transition-state theory on optB88-vdW//r2SCAN+rVV10 (no better than guessing on published processes) predicts that the initial uptake of HfCl4 after the inhibitor pentanenitrile (100 Pa; a full layer wherever it stays) on clean Ru(0001) vs. amorphous HfO₂ with 6.7 OH/nm² (p_precursor = 10 Pa) (remark: r2SCAN+rVV10 missed its lab check on sticking probabilities; first steps on ideal surfaces, not a film's selectivity; one patch of a glass that a learned potential made; this approach missed its lab check on selectivity; uptake on HfO2 may be too high; uptake on Ru(0001) may be too high) has a log10 of the ratio of the uptake rate on Ru(0001) to that on HfO₂ at 350 °C of 0.0.